{"compound": "α-quartz silicon dioxide", "system": "K at an interstitial site, most stable configuration of each charge state", "method": "DD-r2SCAN", "remark": "a doubtful state; depends on the cell's size; not checked against measurements", "lowest principal value of the defect elastic dipole, q = -1, Fermi energy at the valence-band maximum (expansion positive) [eV]": 7.8, "median eigenvalue of Pij for q = -1 and EF = Ev (positive = lattice expansion) [eV]": 10.2, "largest principal elastic dipole component, q = -1, Fermi level referenced to and set at the VBM (positive sign for lattice dilation) [eV]": 21.4}
{"compound": "amorphous Si3N4 with 4.3 NH2 and 4.3 NH per nm²", "system": "reaction PhCOOH → C7H5O2* + H* (by O-H scission, opening one of the surface's Si-N bonds; PhCOOH = benzoic acid), 1.16 nm² cell", "method": "rev-vdW-DF2//r2SCAN+rVV10", "remark": "not checked against measurements; its edge-sharing tetrahedra may be unusually reactive; one patch of a glass that a learned potential made; the slab has a lower form", "reaction energy with the products still adsorbed, referenced to the separated reactants [eV]": -1.24}
{"compound": "(11-20)-cut slab of B4 (wurtzite, P63mc) AlN with 16 cationic layers and vacuum on both sides", "system": "adsorbate-free", "method": "r2SCAN+rVV10", "remark": "the same calculation in HSE06 missed its lab check; the k-mesh can miss a band edge", "mean bulk-based ionization potential (IP) of the top and bottom surfaces [eV]": 6.22}
{"compound": "wurtzite-structure (B4) CoO(0001) with 5.7 bridging OH per nm², standing in for the native oxide of cobalt", "system": "reaction O-H* + MoO2Cl2 → O-MoO2Cl* + HCl at a full inhibitor layer of acetic acid (bound by AcOH + OH* → C2H3O2* + H2O; 5.7 per nm²), less one molecule per cell,, in-plane cell area 1.40 nm²", "method": "rev-vdW-DF2//r2SCAN+rVV10", "remark": "not checked against measurements; this method nearly closes the oxide's gap", "reaction energy with the products still adsorbed, referenced to the separated reactants [eV]": -1.21, "net reaction energy with reactants and products at infinite separation [eV]": -0.82}
{"compound": "C2H2 adsorbate on Ir(211)", "method": "detailed balance with unit sticking on RPBE//rev-vdW-DF2", "remark": "the same calculation in rev-vdW-DF2 missed its lab check on binding energies", "base-10 logarithm of the desorption rate constant in s⁻¹ at 200 °C": -9.3, "base-10 logarithm of the desorption rate constant in s⁻¹ at 300 °C": -4.6, "base-10 logarithm of the desorption rate constant in s⁻¹ at 400 °C": -1.4}
{"compound": "single platinum atom on free-standing graphene with a divacancy whose 4 rim carbons each carry one H", "system": "where the adatom comes to rest", "method": "r2SCAN+rVV10", "net atomic charge of Pt from Bader analysis [e]": -0.04, "m_Hirshfeld(Pt) [μ_B]": 0.00, "net magnetic moment (spin) [μ_B]": 0, "minimum Pt–C distance [Å]": 2.03}
{"compound": "non-crystalline In–Ga–Zn oxide with [In]:[Ga]:[Zn] = 2:2:1", "system": "Zn atom (bonded to 5 O at 1.89 to 2.22 Å), sample 6, generated by quenching, no defect introduced", "method": "LAK on r2SCAN geometries", "remark": "such values missed their lab check; a learned potential made the glass; the sign means little, as η is near 1", "nuclear quadrupole coupling constant C_Q of ⁶⁷Zn [MHz]": -31.7}
{"compound": "Sb on Sn's site in free-standing monolayer SnSe (puckered)", "method": "r2SCAN+rVV10", "remark": "such values missed their lab check", "(−1/+1) transition level above the valence band [eV]": 0.89, "(−1/+1) transition level below the conduction band [eV]": 0.50, "vacuum-aligned ε(+1/-1) [eV]": -3.76}
{"compound": "an O vacancy holding one H in amorphous InGaZnO4", "system": "mean over 4 sites with 2 Ga + 1 Zn around the site", "method": "HSE", "remark": "a learned potential made the glass; not checked against measurements", "H incorporation energy per atom in the vacancy, referenced to H2 gas, charge 0 when empty and +1 when filled, Fermi level at the CBM (negative is favorable) [eV]": -0.65}
{"compound": "3C-SiC", "space_group": "F-43m", "system": "Co on Si's site, charge +1, no free-carrier scattering, 1e20 defects/cm³", "method": "HSE06 (partly with r2SCAN force constants) + T-matrix and Boltzmann transport", "remark": "the same calculation in r2SCAN missed its lab check on dopants that give free carriers; may not be converged in the phonon mesh; from a small supercell, whose images affect the defect strongly", "κ_lat at room temperature with the defects modeled as pure mass disorder [W/(m K)]": 323}
{"compound": "dissociation of an isolated POBr3 molecule into POBr2 and Br⁻ upon capture of a free electron", "method": "PBE0-D3(BJ)//ωB97X-D3(BJ)", "remark": "not checked against measurements", "thermochemical onset at 0 K [eV]": -0.47}
{"compound": "monoclinic arsenic(III) selenide", "system": "Zn at an interstitial site", "method": "r2SCAN+rVV10", "Bader charge of the Zn atom in charge state +2 [e]": 0.87, "Bader charge of the Zn atom in charge state 0 [e]": 0.67}
{"compound": "organosilicate glass (SiCOH) with one methyl group to each Si (modelled as Si22C22O33H66)", "system": "reaction Si-CH3 + HCl → Si-Cl + CH4 of one molecule with one Si-CH3 bond, at one 1.84 Å bond picked as typical, with the attacked Si bonded to 3 O and 1 C, and the leaving C to 3 H and 1 Si at angles of 111°, 111° and 111° to the bond", "method": "rev-vdW-DF2 on r2SCAN+rVV10 geometries", "remark": "not checked against measurements; the glass is a bond-switching model", "energy of the molecular precursor state relative to the gas-phase molecule plus the empty glass [eV]": -0.50}
{"compound": "reaction AlH2(hfac)* → AlH(hfac)* + H* on Ru(0001)", "system": "hfac: hexafluoroacetylacetonate", "method": "harmonic transition-state theory on rev-vdW-DF2", "remark": "this method missed its lab check on barriers", "log10 kf(200 °C) in s⁻¹": 12.8, "log10 kf(300 °C) in s⁻¹": 12.8, "log10 kf(400 °C) in s⁻¹": 12.8, "log10 kb (s⁻¹ per site, unit coverages) at 300 °C": 10.9, "log10 of the reaction probability per incident gas molecule at 300 °C": 0.0}
{"compound": "clean monoclinic ZrO2(-111)", "system": "ordered monolayer of the phosphonic acid C10H6F17O3P (R-PO(OH)2 → RPO3H* + H*, R = 1H,1H,2H,2H-perfluorodecyl, H* on a surface anion), 2.25 molecules per square nanometre, with 1 in the computational cell", "method": "rev-vdW-DF2", "remark": "this kind of calculation missed its lab check; such tilts were far too large; protons moved, so the layer isn't quite the equation's product", "chain tilt angle from the surface normal [deg]": 57}
{"compound": "GaN(0001) surface terminated by OH on three quarters of the top Ga and by H2O on the remaining quarter", "system": "(dimethylamino)trimethylsilane adsorbed, surface cell area 1.05 nm², p = 10 Pa", "method": "transition-state theory on ωB97M-V//r2SCAN+rVV10", "remark": "not checked against measurements; the polar slab has an unscreened field; the slab has a lower form", "log10 of the equilibrium fractional coverage of the molecular (non-dissociated) precursor state at 250 °C, ignoring its reactions": -8.2}